SiH$_{2}$F(ads) → SiHF(ads) + H(ads) on the Mo(111) surface / RPBE//rev-vdW-DF2 (remark: not checked against measurements) / Δ$_{r}$E for separately adsorbed species: -0.15 eV
Ru (0001), bare, reaction [C4H9S]* + HfI4 → I* + [C4H9S]HfI3 at a full inhibitor layer of butanethiol (bound by BuSH → C4H9S* + ½ H2; 5.7 per nm²), less one molecule per cell,, 1.57 nm² periodic slab model / r2SCAN+rVV10 (remark: not checked against measurements; the separated products may be too high) / ΔE$_{rxn}$ (separated reactants → separated products): 0.20 eV